bare bixbyite In2O3(111), recoil ejection of In from the surface, kick 25° from the outward normal at a random open azimuth to the In atom, which has 5 In-O bonds to the surface and lies 0.87 Å below the highest atom, 1.78 nm² cell at 0 K, one trajectory after a recoil of 17.47 eV by r2SCAN molecular dynamics -> magnetization integrated over the atomic spheres of the In at 88.96 fs 0.01 Bohr magnetons, magnetization integrated over the atomic spheres of the In at 108.15 fs 0.01 Bohr magnetons, magnetization integrated over the atomic spheres of the In at 125.82 fs 0.01 Bohr magnetons, magnetization integrated over the atomic spheres of the In at 146.82 fs 0.01 Bohr magnetons, magnetization integrated over the atomic spheres of the In at 170.82 fs 0.04 Bohr magnetons